DFT-HSE06 run on monoclinic Ni6Au5PdCo2 in C2, monoclinic (remark: doubtful: it includes the strain energy of another functional's geometry) finished: energy of mixing from CoPd3Ni3 and CoAu3Ni3 in the Imm2 structure = -4.162 meV/atom